Calculated properties

KBa2Ta3O10 in Amm2 was studied in r2SCAN+rVV10, where its modulus of elasticity in shear equals 50 GPa and its elastic modulus (E) equals 129 GPa. Within r2SCAN+U, rhombohedral NiMn(BO$_3$)$_2$ in R$\bar{3}$ is found to have a modulus of elasticity in shear of 110 GPa and an elastic modulus (E) of 274 GPa. Within r²SCAN, ferroselite (FeSe$_2$) is found to have a modulus of elasticity in shear of 102 GPa and an elastic modulus (E) of 240 GPa. Within r²SCAN, monoclinic HgWO$_4$ in C2/c is found to have a modulus of elasticity in shear of 36 GPa and an elastic modulus (E) of 94 GPa.